DFT results

We ran r²SCAN+rVV10 on Ru₁₁ReO₄₈ (P1, #1) and found that its K_0 is 17 GPa.